Simulation summary

formula & system & method & result \\
\hline
first intermediate species in the mechanism by which HF$_2$⁻ splits the Si–Ge linkage of Si(OH)F$_2$–GeH$_3$ (a molecular cluster model of SiGe) in water & 3 further explicit waters, etchant at 1 mol/L, associative path; at this point: adduct & ωB97M-V/SMD//B3LYP-D4 & Wiberg bond index (WBI) for the Si-Ge bond to the departing group 0.86; intrinsic atomic orbital (IAO) charge on the Si center 1.68 e; IAO partial charge of the leaving germanium atom 0.09 e \\
first intermediate in the aqueous cleavage of the Si-Ge bond of Si(OH)2-Ge on an edge of a ten-atom cage cut from silicon and capped with H, as on a (100) face, with Si elsewhere (a cluster model of SiGe) by HF2⁻ & 3 further explicit waters, etchant at 1 mol/L, associative path; at this point: adduct & ωB97M-V/SMD//B3LYP-D4 & Wiberg bond index (WBI) for the Si-Ge bond to the departing group 0.61; intrinsic atomic orbital (IAO) charge on the Si center 1.36 e; IAO partial charge of the leaving germanium atom -0.30 e; Si-F WBO (newly formed bond) 0.46 \\